First-principles data

Within r²SCAN, Zn₂Be₃Si₅N₁₀ (Pc) is found to have a net magnetization of 0.00 μB per atom. Within r²SCAN, MgTa₂B₆ (R3̄m) is found to have a net magnetization of 0.00 μB per atom. Within r2SCANh, Hf₃WMo(PO₄)₆ (R3) is found to have a net magnetization of 0.00 μB per atom. Within r²SCAN, Ta₃Au₂C (P3m1) is found to have a net magnetization of 0.00 μB per atom. In₂B₃N₃Se₃ (P2) was studied in HSE06, where its net magnetization equals 0.00 μB per atom. Within r2SCAN+U, Cr₃VO₆ (R3̄) is found to have a net magnetization of 0.00 μB per atom. In₃₁MoO₃₂ (P4mm) was studied in r2SCANh (remark: the magnetic order is undecided), where its net magnetization equals 0.05 μB per atom. Within r²SCAN, U₂Ta₄Al₇ (R3̄m) is found to have a net magnetization of 0.00 μB per atom. Li₆InN₃ (P6₃/m) was studied in r²SCAN, where its net magnetization equals 0.00 μB per atom. Ge₃Si₅ (Pmma) was studied in r2SCAN+rVV10, where its net magnetization equals 0.00 μB per atom. Within r²SCAN, Ta₃Si (I4̄) is found to have a net magnetization of 0.00 μB per atom. La4IrCd6Sn6 (Im-3m) was studied in r²SCAN, where its net magnetization equals 0.00 μB per atom. Ta2Au6Al (C2/m) was studied in r²SCAN, where its net magnetization equals 0.00 μB per atom. Within r²SCAN, pyrite-type osmium(IV) oxide is found to have a net magnetization of 0.00 μB per atom. Within r2SCAN+U, K₈FeW₃O₁₆ (P2/m) is found to have a net magnetization of 0.00 μB per atom. Within r²SCAN, KSrCaNF₂ (R3m) is found to have a net magnetization of 0.00 μB per atom. Within r2SCAN+rVV10, K2Pt2In (P-3m1) is found to have a net magnetization of 0.00 μB per atom. Within r2SCAN+rVV10, K₂TiS₃ (C2/c) is found to have a net magnetization of 0.00 μB per atom. ThV₂SiCP (P4/mmm) was studied in r²SCAN, where its net magnetization equals 0.00 μB per atom. Within r2SCAN+rVV10, LiGaSe2 (P2/m) is found to have a net magnetization of 0.00 μB per atom. Within r²SCAN, WNiBe (Imma) is found to have a net magnetization of 0.00 μB per atom. Within r2SCAN+rVV10, LiBaGaAl₂N₄ (P4₂/m) is found to have a net magnetization of 0.00 μB per atom. NdSbTe (P4/nmm) was studied in r2SCAN+rVV10 (remark: 4f moments left out), where its net magnetization equals 0.00 μB per atom. Within r²SCAN, CsNb4O10 (C2/m) (remark: the magnetic order is undecided) is found to have a net magnetization of 0.06 μB per atom. Hf₂Hg₂N (P3̄m1) was studied in r²SCAN, where its net magnetization equals 0.00 μB per atom. enargite-type copper(I) tetrathiophosphate was studied in HSE06, where its net magnetization equals 0.00 μB per atom. CrFe₂Pt₄ (P4/mmm) was studied in r²SCAN (remark: the magnetic order is undecided), where its net magnetization equals 0.00 μB per atom. Ni₄RuAlTe₂ (I4/mmm) was studied in r²SCAN (remark: the magnetic order is undecided), where its net magnetization equals 0.00 μB per atom. Within r²SCAN, PdSn2 (Cmce) is found to have a net magnetization of 0.00 μB per atom. Co21PdAl17Te2 (R3m) was studied in r²SCAN (remark: the magnetic order is undecided), where its net magnetization equals 0.26 μB per atom. Ti₃B₄O₆N₄ (P312) was studied in r²SCAN, where its net magnetization equals 0.00 μB per atom. TiNbSnB₃ (P6̄m2) was studied in r²SCAN, where its net magnetization equals 0.00 μB per atom.